DFT results

Crystal, System, Theory, Remark, Calculated mean energy of the third-lowest impurity band in the gap (above the valence band edge) [eV], Calculated bottom of the third-lowest impurity band in the gap (above the valence band edge) [eV], Calculated top of the third-lowest impurity band in the gap (above the valence band edge) [eV], Filling of the third-lowest impurity band in the gap [%], Share on Se of the third-lowest impurity band in the gap [%], Share on Se's neighbors of the third-lowest impurity band in the gap [%]
In2O3 (Ia-3) doped with selenium to 9.5×10²⁰ cm⁻³ (2.08% of the oxygen sites), "periodically doped with neutral impurities, r2SCAN cell parameters from before doping, excluding SOC", TASK on r²SCAN geometries, not checked against measurements, 0.78, 0.76, 0.800, 100, 30, 7